DFT results

[r²SCAN+rVV10] SiO2(0001) (α-quartz, 9.7 geminal silanols per nm² as prepared) after adsorption of HF to a coverage of 2.8 per nm², lateral cell area of 1.44 nm² (remark: from a provisional projection): mean ICOHP of the intact back bonds to O before the modification (surface Si bonded to 1 F of the added atoms) = -8.92 eV, mean ICOHP of the intact back bonds to O after the modification (surface Si bonded to 1 F of the added atoms) = -9.12 eV
[ωB97X-D3(BJ)] product complex of the gas-phase silylation Ti(N(CH3)2)2Cl2 + SiH4 → Ti(N(CH3)2)(SiH3)Cl2 + HN(CH3)2, multiplicity = 1: Ti-N distance (bond that the reaction breaks) = 2.32 Å, Ti-N Mayer bond order (bond that the reaction breaks) = 0.35, H-Si distance (bond that the reaction breaks) = 3.03 Å, H-Si Mayer bond order (bond that the reaction breaks) = 0.00, Ti-Si distance (bond that the reaction forms) = 2.52 Å, Ti-Si Mayer bond order (bond that the reaction forms) = 0.92